According to DFT (r2SCAN), P42/nmc tetragonal HfO2 containing 12.5% gallium and 12.5% niobium on the metal sites (σ = 0, single SQS configuration, Hf24Ga4Nb4O64) (remark: the same calculation in r2SCAN+rVV10 missed its lab check; the tetragonal cell is distorted, and is tetragonal only on average) has an energy relative to the polar Pca21 phase of -6.5 meV per formula unit.
At the DFT (r2SCAN) level, antipolar orthorhombic HfO2 (space group Pbca) in which yttrium and gadolinium substitute for 3.12% and 3.12% of the cations, respectively, and 1.56% of the oxygen sites are left empty to compensate (σ = 0, single SQS configuration, Hf30YGdO63) (remark: not checked against measurements) shows an energy relative to the polar Pca21 phase of -10.9 meV per formula unit.
According to r2SCAN+rVV10, monoclinic Hf0.5Zr0.5O2, space group P21/c, with Ti substituted on 12.5% of the cation sublattice (σ = 0, single SQS configuration, Hf14Zr14Ti4O64) (remark: not checked against measurements) has an energy relative to the polar Pca21 phase of -44.3 meV per formula unit.
According to DFT-LDA, cation-anion co-doped HfO2 (V on 12.5% of metal sites, N on 6.25% of anion sites) in the antipolar orthorhombic Pbca phase (σ = 0, single SQS configuration, Hf28V4O60N4) (remark: not checked against measurements) has an energy relative to the polar Pca21 phase of -0.6 meV per formula unit.
At the r2SCAN+rVV10 level, antipolar orthorhombic (Pbca) ZrO2 with Ce on 12.5% of the cation sites, with the dopants filling adjacent cation planes in turn, normal to the polar phase's a axis (Zr28Ce4O64 supercell, cell shape and volume relaxed to zero stress) (remark: not checked against measurements) shows an energy relative to the polar Pca21 phase of -9.2 meV per formula unit.
At the DFT-LDA level, antipolar orthorhombic (Pbca) Hf0.5Zr0.5O2 doped with 9.38 cat.% Ni, charge-compensated by oxygen vacancies on 4.69% of the O sites (σ = 0, single SQS configuration, Zr15Hf14Ni3O61) (remark: not checked against measurements; an electronic state is unsure) shows an energy relative to the polar Pca21 phase of -45.9 meV per formula unit.
At the HSE06 on r2SCAN+rVV10 geometries level, monoclinic (P21/c) ZrO2 with La on 12.5% of the cation sites and compensating vacancies on 3.12% of the O sites, with the dopants clustered on neighbouring sites (Zr28La4O62 supercell, cell shape and volume relaxed to zero stress) (remark: not checked against measurements; the polar phase is strongly distorted; a more distorted form of the stress-free monoclinic phase is lower) shows an energy relative to the polar Pca21 phase of -26.8 meV per formula unit.
According to DFT (PBEsol), antipolar orthorhombic (Pbca) HfO2 doped with 9.38 cat.% Mn, charge-compensated by oxygen vacancies on 4.69% of the O sites (σ = 0, single SQS configuration, Hf29Mn3O61) (remark: not checked against measurements; the polar phase is strongly distorted) has an energy relative to the polar Pca21 phase of -8.8 meV per formula unit.
According to DFT-LDA, tetragonal (P42/nmc) HfO2 doped with Si on 6.25% of the cation sites, plus uncompensated vacancies on 1.56% of the O sites (σ = 0, single SQS configuration, Hf30Si2O63) (remark: the same calculation in r2SCAN+rVV10 missed its lab check; the tetragonal cell is distorted, and is tetragonal only on average) has an energy relative to the polar Pca21 phase of -1.0 meV per formula unit.
According to HSE06 on r2SCAN+rVV10 geometries, Lu/Ta co-doped orthorhombic Pbcn HfO2 with 3.12% Lu and 3.12% Ta on the cation sites (σ = 0, single SQS configuration, Hf30LuTaO64) (remark: not checked against measurements) has an energy relative to the polar Pca21 phase of -7.7 meV per formula unit.
At the DFT (PBEsol) level, Gd,Ge-codoped t-Hf0.5Zr0.5O2 (P42/nmc) with 12.5% Gd and 6.25% Ge on the cation sublattice and 3.12% of O sites vacant for charge compensation (σ = 0, single SQS configuration, Hf13Zr13Gd4Ge2O62) (remark: the same calculation in r2SCAN+rVV10 missed its lab check) shows an energy relative to the polar Pca21 phase of -38.3 meV per formula unit.
At the DFT-LDA level, Ti-doped orthorhombic Pbcn HfO2 with 3.12% of cation sites doped (σ = 0, single SQS configuration, Hf31TiO64) (remark: not checked against measurements) shows an energy relative to the polar Pca21 phase of 112.8 meV per formula unit.
According to DFT-LDA, tetragonal P42/nmc Hf0.5Zr0.5O2 with Cr substituting 6.25% of the cation sites and charge-compensating vacancies on 1.56% of the O sites (σ = 0, single SQS configuration, Hf15Zr15Cr2O63) (remark: the same calculation in r2SCAN+rVV10 missed its lab check; the tetragonal cell is distorted, and is tetragonal only on average) has an energy relative to the polar Pca21 phase of 34.8 meV per formula unit.
According to DFT (r2SCAN), antipolar orthorhombic (Pbca) ZrO2 doped with 3.12 cat.% Ca, charge-compensated by oxygen vacancies on 1.56% of the O sites (σ = 0, single SQS configuration, Zr31CaO63) (remark: not checked against measurements) has an energy relative to the polar Pca21 phase of -8.6 meV per formula unit.
According to DFT (PBEsol), antipolar orthorhombic Hf0.5Zr0.5O2 (space group Pbca) in which lanthanum and germanium substitute for 12.5% and 6.25% of the cations, respectively, and 3.12% of the oxygen sites are left empty to compensate (σ = 0, single SQS configuration, Hf13Zr13La4Ge2O62) (remark: not checked against measurements) has an energy relative to the polar Pca21 phase of 4.4 meV per formula unit.
At the DFT (PBEsol) level, Y,Sc-codoped t-HfO2 (P42/nmc) with 6.25% Y and 6.25% Sc on the cation sublattice and 3.12% of O sites vacant for charge compensation (σ = 0, single SQS configuration, Hf28Y2Sc2O62) (remark: the same calculation in r2SCAN+rVV10 missed its lab check; the tetragonal cell is distorted, and is tetragonal only on average) shows an energy relative to the polar Pca21 phase of -8.9 meV per formula unit.
According to DFT (PBEsol), tetragonal P42/nmc Hf0.5Zr0.5O2 with In substituting 18.8% of the cation sites and charge-compensating vacancies on 4.69% of the O sites (σ = 0, single SQS configuration, Hf13Zr13In6O61) (remark: the same calculation in r2SCAN+rVV10 missed its lab check; the polar phase is strongly distorted; a more distorted form of the stress-free polar phase is lower; the tetragonal cell is distorted, and is tetragonal only on average; nearer to cubic than to tetragonal) has an energy relative to the polar Pca21 phase of -42.7 meV per formula unit.
At the HSE06 on r2SCAN+rVV10 geometries level, antipolar orthorhombic Hf0.5Zr0.5O2 (space group Pbca) in which lanthanum and titanium substitute for 12.5% and 6.25% of the cations, respectively, and 3.12% of the oxygen sites are left empty to compensate (σ = 0, single SQS configuration, Hf13Zr13La4Ti2O62) (remark: not checked against measurements) shows an energy relative to the polar Pca21 phase of -12.1 meV per formula unit.
According to r2SCAN+rVV10, tetragonal (P42/nmc) Hf0.5Zr0.5O2 with Sm on 18.8% of the cation sites and compensating vacancies on 4.69% of the O sites (stress-free, one quasi-random Hf13Zr13Sm6O61 cell) (remark: this method missed its lab check; the polar phase is strongly distorted; a more distorted form of the stress-free polar phase is lower; the tetragonal cell is distorted, and is tetragonal only on average; nearer to cubic than to tetragonal) has an energy relative to the polar Pca21 phase of -94.0 meV per formula unit.
According to HSE06 on r2SCAN+rVV10 geometries, monoclinic (P21/c) ZrO2 with La on 6.25% of the cation sites, Ti on 3.12% of the cation sites and compensating vacancies on 1.56% of the O sites (stress-free, one quasi-random Zr29La2TiO63 cell) (remark: not checked against measurements) has an energy relative to the polar Pca21 phase of -44.2 meV per formula unit.
According to HSE06 on r2SCAN+rVV10 geometries, Al,Y-codoped t-HfO2 (P42/nmc) with 6.25% Al and 6.25% Y on the cation sublattice and 3.12% of O sites vacant for charge compensation (σ = 0, single SQS configuration, Hf28Al2Y2O62) (remark: the same calculation in r2SCAN+rVV10 missed its lab check; the polar phase is strongly distorted; the tetragonal cell is distorted, and is tetragonal only on average) has an energy relative to the polar Pca21 phase of -44.5 meV per formula unit.
At the HSE06 on r2SCAN+rVV10 geometries level, tetragonal P42/nmc Hf0.5Zr0.5O2 with Fe substituting 6.25% of the cation sites and charge-compensating vacancies on 1.56% of the O sites (σ = 0, single SQS configuration, Hf15Zr15Fe2O63) (remark: the same calculation in r2SCAN+rVV10 missed its lab check) shows an energy relative to the polar Pca21 phase of 28.8 meV per formula unit.
At the HSE06 on r2SCAN+rVV10 geometries level, cerium-doped tetragonal-phase HfO2 (P42/nmc), doping level 37.5% of cation sites (σ = 0, single SQS configuration, Hf20Ce12O64) (remark: the same calculation in r2SCAN+rVV10 missed its lab check; the polar phase is strongly distorted; the tetragonal cell is distorted, and is tetragonal only on average) shows an energy relative to the polar Pca21 phase of -6.5 meV per formula unit.
According to HSE06 on r2SCAN+rVV10 geometries, Y,Ga-codoped t-Hf0.5Zr0.5O2 (P42/nmc) with 6.25% Y and 6.25% Ga on the cation sublattice and 3.12% of O sites vacant for charge compensation (σ = 0, single SQS configuration, Hf14Zr14Y2Ga2O62) (remark: the same calculation in r2SCAN+rVV10 missed its lab check) has an energy relative to the polar Pca21 phase of -18.7 meV per formula unit.